First-principles data

a-InGaZnO<sub>4</sub> obtained at a quenching rate of 3 K ps⁻¹, Ga atom (neighbours O at 1.82, 1.87 and 1.90 Å; nearest metal Zn at 3.06 Å; 1.62 Å from the defect) with the most spin in its sphere at an O vacancy (charge +1; the missing O was bonded to 1 In, 1 Ga and 2 Zn; nearest metals Ga at 1.6 Å, In at 2.1 Å, Zn at 2.5 Å, Zn at 2.5 Å and Zn at 3.7 Å) by LAK on r²SCAN geometries (remark: not checked against measurements; a learned potential made the glass; the isotropic part lacks core polarization; this form is never the stable one in HSE06) -> isotropic ⁶⁹Ga hyperfine coupling 2399 MHz, principal ⁶⁹Ga hyperfine value (smallest in size) 2321 MHz, principal ⁶⁹Ga hyperfine value (middle in size) 2325 MHz, principal ⁶⁹Ga hyperfine value (largest in size) 2552 MHz
amorphous Ga2O3, Ga atom (neighbours O at 1.88, 1.88, 1.96 and 2.34 Å; H at 1.55 Å; nearest metal Ga at 2.99 Å; 1.55 Å from the defect) at an O vacancy holding one H (charge 0; as H on metal; the missing O was bonded to 3 Ga; nearest metals Ga at 1.7 Å, Ga at 1.9 Å, Ga at 2.5 Å, Ga at 3.3 Å and Ga at 3.3 Å) by r2SCAN meta-GGA (remark: not checked against measurements; a learned potential made the glass; this method's Ga and In couplings were 30 to 70% too small in two measured radicals; the isotropic part lacks core polarization; this form is never the stable one in HSE06) -> isotropic ⁶⁹Ga hyperfine coupling 346 MHz, principal ⁶⁹Ga hyperfine value (smallest in size) 331 MHz, principal ⁶⁹Ga hyperfine value (middle in size) 332 MHz, principal ⁶⁹Ga hyperfine value (largest in size) 374 MHz
amorphous Ga-Zn oxide (Ga:Zn = 1:1), Ga atom (neighbours O at 1.86, 1.86 and 1.94 Å; nearest metal Ga at 3.07 Å; 1.73 Å from the defect) with the most spin in its sphere at an O vacancy (charge +1; the missing O was bonded to 2 Ga and 1 Zn; nearest metals Ga at 1.7 Å, Ga at 2.9 Å, Zn at 3.0 Å, Ga at 3.0 Å and Ga at 3.7 Å) by r2SCAN meta-GGA (remark: not checked against measurements; a learned potential made the glass; this method's Ga and In couplings were 30 to 70% too small in two measured radicals; the isotropic part lacks core polarization; this form is never the stable one in HSE06) -> isotropic ⁶⁹Ga hyperfine coupling 3494 MHz, principal ⁶⁹Ga hyperfine value (smallest in size) 3412 MHz, principal ⁶⁹Ga hyperfine value (middle in size) 3413 MHz, principal ⁶⁹Ga hyperfine value (largest in size) 3657 MHz
In-Ga-Zn oxide (amorphous, 1:3:6 metal atomic ratio), Ga atom (neighbours O at 1.85, 1.86 and 1.86 Å; nearest metal Zn at 2.72 Å; 1.78 Å from the defect) with the most spin in its sphere at an O vacancy (charge +1; the missing O was bonded to 1 Ga and 2 Zn; nearest metals Zn at 1.6 Å, Ga at 1.8 Å, Zn at 2.4 Å, Zn at 2.6 Å and Ga at 2.8 Å) by r2SCAN meta-GGA (remark: not checked against measurements; a learned potential made the glass; this method's Ga and In couplings were 30 to 70% too small in two measured radicals; the isotropic part lacks core polarization; this form is never the stable one in HSE06) -> isotropic ⁶⁹Ga hyperfine coupling 1668 MHz, principal ⁶⁹Ga hyperfine value (smallest in size) 1597 MHz, principal ⁶⁹Ga hyperfine value (middle in size) 1597 MHz, principal ⁶⁹Ga hyperfine value (largest in size) 1810 MHz
In-Ga-Zn oxide (amorphous, 1:3:2 metal atomic ratio), Ga atom (neighbours O at 1.85, 1.88, 1.88 and 1.94 Å; nearest metal Ga at 2.89 Å; 2.43 Å from the defect) at interstitial H (charge 0; as H on metal; nearest metals Zn at 1.8 Å, Ga at 2.4 Å, Ga at 2.6 Å, Ga at 3.1 Å and Ga at 3.3 Å) by LAK on r²SCAN geometries (remark: a learned potential made the glass; the isotropic part lacks core polarization; this form is never the stable one in HSE06) -> isotropic ⁶⁹Ga hyperfine coupling -42.5 MHz, principal ⁶⁹Ga hyperfine value (smallest in size) -38.9 MHz, principal ⁶⁹Ga hyperfine value (middle in size) -44.0 MHz, principal ⁶⁹Ga hyperfine value (largest in size) -44.6 MHz
gallium zinc oxide (amorphous, 5 Ga per 1 Zn), Ga atom (neighbours O at 1.79, 1.84, 1.87 and 1.87 Å; nearest metal Zn at 3.02 Å; 4.48 Å from the defect) at an O vacancy (charge +1; the missing O was bonded to 3 Ga; nearest metals Ga at 1.6 Å, Ga at 2.3 Å, Ga at 2.5 Å, Ga at 2.9 Å and Ga at 3.3 Å) by LAK on r²SCAN geometries (remark: not checked against measurements; a learned potential made the glass; it may ionize in a larger cell; the isotropic part lacks core polarization; this form is never the stable one in HSE06) -> isotropic ⁶⁹Ga hyperfine coupling 90.0 MHz, principal ⁶⁹Ga hyperfine value (smallest in size) 87.0 MHz, principal ⁶⁹Ga hyperfine value (middle in size) 88.0 MHz, principal ⁶⁹Ga hyperfine value (largest in size) 96.0 MHz
In-Ga-Zn oxide (amorphous, 1:4:1 metal atomic ratio), Ga atom (neighbours O at 1.82, 1.82 and 1.91 Å; nearest metal Ga at 3.13 Å; 1.73 Å from the defect) with the most spin in its sphere at an O vacancy (charge +1; the missing O was bonded to 3 Ga; nearest metals Ga at 1.7 Å, Ga at 2.0 Å, Ga at 2.1 Å, Ga at 2.8 Å and Ga at 3.4 Å) by HSE06 on r²SCAN geometries (remark: not checked against measurements; a learned potential made the glass; this method's Ga and In couplings were 30 to 70% too small in two measured radicals; the isotropic part lacks core polarization; this form is never the stable one in HSE06) -> isotropic ⁶⁹Ga hyperfine coupling 2034 MHz, principal ⁶⁹Ga hyperfine value (smallest in size) 1957 MHz, principal ⁶⁹Ga hyperfine value (middle in size) 1960 MHz, principal ⁶⁹Ga hyperfine value (largest in size) 2185 MHz
In-Ga-Zn oxide (amorphous, 3:2:1 metal atomic ratio), Ga atom (neighbours O at 1.83, 1.83, 1.86 and 1.93 Å; nearest metal In at 2.95 Å; 4.88 Å from the defect) at an O vacancy (charge +1; the missing O was bonded to 1 In, 1 Ga and 1 Zn; nearest metals In at 2.2 Å, Ga at 2.5 Å, Zn at 2.6 Å, Zn at 2.7 Å and In at 3.4 Å) by HSE06 on r²SCAN geometries (remark: not checked against measurements; a learned potential made the glass; it may ionize in a larger cell; this method's Ga and In couplings were 30 to 70% too small in two measured radicals; the isotropic part lacks core polarization; this form is never the stable one in HSE06) -> isotropic ⁶⁹Ga hyperfine coupling 156 MHz, principal ⁶⁹Ga hyperfine value (smallest in size) 153 MHz, principal ⁶⁹Ga hyperfine value (middle in size) 153 MHz, principal ⁶⁹Ga hyperfine value (largest in size) 162 MHz
In-Ga-Zn oxide (amorphous, 2:3:1 metal atomic ratio), Ga atom (neighbours O at 1.88, 1.89 and 1.90 Å; nearest metal Ga at 3.02 Å; 2.08 Å from the defect) with the most spin in its sphere at an O vacancy holding two H (charge +1; as H2; the missing O was bonded to 1 In, 2 Ga and 1 Zn; nearest metals Ga at 2.1 Å, Ga at 2.3 Å, In at 2.4 Å, Zn at 2.8 Å and Ga at 3.4 Å) by HSE06 on r²SCAN geometries (remark: not checked against measurements; a learned potential made the glass; this method's Ga and In couplings were 30 to 70% too small in two measured radicals; the isotropic part lacks core polarization; this form is never the stable one in HSE06) -> isotropic ⁶⁹Ga hyperfine coupling 2476 MHz, principal ⁶⁹Ga hyperfine value (smallest in size) 2406 MHz, principal ⁶⁹Ga hyperfine value (middle in size) 2407 MHz, principal ⁶⁹Ga hyperfine value (largest in size) 2614 MHz
In-Ga-Zn oxide (amorphous, 1:2:1 metal atomic ratio), Ga atom (neighbours O at 1.81, 1.84, 1.85 and 1.87 Å; nearest metal Zn at 3.07 Å; 2.66 Å from the defect) at interstitial H (charge 0; as H on metal; nearest metals Ga at 1.7 Å, Ga at 2.7 Å, In at 2.9 Å, Ga at 3.0 Å and Ga at 3.1 Å) by r2SCAN meta-GGA (remark: a learned potential made the glass; this method's Ga and In couplings were 30 to 70% too small in two measured radicals; the isotropic part lacks core polarization; this form is never the stable one in HSE06) -> isotropic ⁶⁹Ga hyperfine coupling -31.0 MHz, principal ⁶⁹Ga hyperfine value (smallest in size) -28.7 MHz, principal ⁶⁹Ga hyperfine value (middle in size) -31.7 MHz, principal ⁶⁹Ga hyperfine value (largest in size) -32.5 MHz
indium gallium oxide (amorphous, 1 In per 5 Ga), Ga atom (neighbours O at 1.91, 1.92, 1.95, 2.02 and 2.06 Å; nearest metal Ga at 2.96 Å; 5.12 Å from the defect) at an O vacancy (charge +1; the missing O was bonded to 4 Ga; nearest metals Ga at 1.9 Å, Ga at 2.2 Å, Ga at 2.3 Å, Ga at 2.4 Å and Ga at 3.5 Å) by LAK on r²SCAN geometries (remark: not checked against measurements; a learned potential made the glass; it may ionize in a larger cell; the isotropic part lacks core polarization; this form is never the stable one in HSE06) -> isotropic ⁶⁹Ga hyperfine coupling 121 MHz, principal ⁶⁹Ga hyperfine value (smallest in size) 118 MHz, principal ⁶⁹Ga hyperfine value (middle in size) 118 MHz, principal ⁶⁹Ga hyperfine value (largest in size) 126 MHz
In-Ga-Zn oxide (amorphous, 5:1:6 metal atomic ratio), Ga atom (neighbours O at 1.87, 1.89 and 1.91 Å; nearest metal Zn at 3.18 Å; 1.8 Å from the defect) with the most spin in its sphere at an O vacancy (charge +1; the missing O was bonded to 1 In, 1 Ga and 1 Zn; nearest metals Ga at 1.8 Å, Zn at 2.1 Å, In at 2.4 Å, Zn at 3.3 Å and Zn at 3.8 Å) by LAK on r²SCAN geometries (remark: not checked against measurements; a learned potential made the glass; it may ionize in a larger cell; the isotropic part lacks core polarization; this form is never the stable one in HSE06) -> isotropic ⁶⁹Ga hyperfine coupling 2428 MHz, principal ⁶⁹Ga hyperfine value (smallest in size) 2360 MHz, principal ⁶⁹Ga hyperfine value (middle in size) 2362 MHz, principal ⁶⁹Ga hyperfine value (largest in size) 2563 MHz
indium gallium oxide (amorphous, 1 In per 2 Ga), Ga atom (neighbours O at 1.82, 1.86 and 1.95 Å; H at 1.58 Å; nearest metal Ga at 2.91 Å; 1.58 Å from the defect) at an O vacancy holding one H (charge 0; as H on metal; the missing O was bonded to 2 Ga; nearest metals Ga at 1.6 Å, Ga at 1.9 Å, Ga at 2.6 Å, In at 3.2 Å and Ga at 3.5 Å) by r2SCAN meta-GGA (remark: not checked against measurements; a learned potential made the glass; it may ionize in a larger cell; this method's Ga and In couplings were 30 to 70% too small in two measured radicals; the isotropic part lacks core polarization; this form is never the stable one in HSE06) -> isotropic ⁶⁹Ga hyperfine coupling -165 MHz, principal ⁶⁹Ga hyperfine value (smallest in size) -140 MHz, principal ⁶⁹Ga hyperfine value (middle in size) -176 MHz, principal ⁶⁹Ga hyperfine value (largest in size) -180 MHz